{"formula": "rhombohedral Tl2MnSnF6", "sg": "R-3", "xc": "r²SCAN+U", "avg. Bader vol. (Tl) [Å^3]": 28.3, "avg. Bader vol. (Mn) [Å^3]": 9.8, "avg. Bader vol. (Sn) [Å^3]": 18.5, "avg. Bader vol. (F) [Å^3]": 14.9}
{"formula": "tetragonal YTaSn", "sg": "P4/nmm", "xc": "r²SCAN", "avg. Bader vol. (Y) [Å^3]": 17.6, "avg. Bader vol. (Ta) [Å^3]": 20.6, "avg. Bader vol. (Sn) [Å^3]": 33.2}
{"formula": "cubic Ca6CeTe8", "sg": "Fm-3m", "xc": "r²SCAN+rVV10", "avg. Bader vol. (Ca) [Å^3]": 14.8, "avg. Bader vol. (Ce) [Å^3]": 21.1, "avg. Bader vol. (Te) [Å^3]": 49.5}
{"formula": "orthorhombic HfTi2As", "sg": "Cmcm", "xc": "r²SCAN", "avg. Bader vol. (Hf) [Å^3]": 18.8, "avg. Bader vol. (Ti) [Å^3]": 14.1, "avg. Bader vol. (As) [Å^3]": 23.0}
{"formula": "cubic PdAgZn2", "sg": "Fm-3m", "xc": "r²SCAN", "avg. Bader vol. (Pd) [Å^3]": 17.8, "avg. Bader vol. (Ag) [Å^3]": 16.7, "avg. Bader vol. (Zn) [Å^3]": 12.1}
{"formula": "monoclinic SrPdSn", "sg": "C2/m", "xc": "r²SCAN", "avg. Bader vol. (Sr) [Å^3]": 20.6, "avg. Bader vol. (Pd) [Å^3]": 26.4, "avg. Bader vol. (Sn) [Å^3]": 33.1}
{"formula": "anticotunnite Cs2Se", "xc": "r²SCAN+rVV10", "avg. Bader vol. (Cs) [Å^3]": 39.9, "avg. Bader vol. (Se) [Å^3]": 48.5}
{"formula": "orthorhombic V3WIr4", "sg": "Pmmm", "xc": "r²SCAN", "avg. Bader vol. (V) [Å^3]": 9.2, "avg. Bader vol. (W) [Å^3]": 13.3, "avg. Bader vol. (Ir) [Å^3]": 17.8}
{"formula": "CaBiUO2", "sg": "I4mm", "xc": "r²SCAN", "avg. Bader vol. (Ca) [Å^3]": 13.2, "avg. Bader vol. (Bi) [Å^3]": 44.3, "avg. Bader vol. (U) [Å^3]": 19.7, "avg. Bader vol. (O) [Å^3]": 13.1}
{"formula": "rhombohedral SrAl2O(BO3)2", "sg": "R32", "xc": "r²SCAN", "avg. Bader vol. (Sr) [Å^3]": 17.0, "avg. Bader vol. (Al) [Å^3]": 3.6, "avg. Bader vol. (B) [Å^3]": 1.6, "avg. Bader vol. (O) [Å^3]": 18.3}
{"formula": "trigonal NaLiUI6", "sg": "P-31c", "xc": "r²SCAN+U", "avg. Bader vol. (Na) [Å^3]": 10.8, "avg. Bader vol. (Li) [Å^3]": 4.3, "avg. Bader vol. (U) [Å^3]": 22.0, "avg. Bader vol. (I) [Å^3]": 53.2}
{"formula": "orthorhombic Tl2PdBr3Cl", "sg": "Amm2", "xc": "r²SCAN+rVV10", "avg. Bader vol. (Tl) [Å^3]": 30.4, "avg. Bader vol. (Pd) [Å^3]": 22.3, "avg. Bader vol. (Br) [Å^3]": 33.9, "avg. Bader vol. (Cl) [Å^3]": 28.5}
{"formula": "RbHPO3F", "sg": "P21/c", "xc": "r²SCAN", "avg. Bader vol. (Rb) [Å^3]": 26.8, "avg. Bader vol. (H) [Å^3]": 1.2, "avg. Bader vol. (P) [Å^3]": 3.0, "avg. Bader vol. (O) [Å^3]": 19.3, "avg. Bader vol. (F) [Å^3]": 16.1}
{"formula": "triclinic Cs2Li2TiO4", "sg": "P-1", "xc": "r²SCAN", "avg. Bader vol. (Cs) [Å^3]": 32.9, "avg. Bader vol. (Li) [Å^3]": 3.1, "avg. Bader vol. (Ti) [Å^3]": 8.3, "avg. Bader vol. (O) [Å^3]": 18.3}
{"formula": "rhombohedral Zr3TaS8", "sg": "R-3m", "xc": "r²SCAN+rVV10", "avg. Bader vol. (Zr) [Å^3]": 12.3, "avg. Bader vol. (Ta) [Å^3]": 12.2, "avg. Bader vol. (S) [Å^3]": 27.2}
{"formula": "tetragonal Pt12AlSn3", "sg": "P4/mmm", "xc": "r²SCAN", "avg. Bader vol. (Pt) [Å^3]": 17.4, "avg. Bader vol. (Al) [Å^3]": 5.3, "avg. Bader vol. (Sn) [Å^3]": 13.5}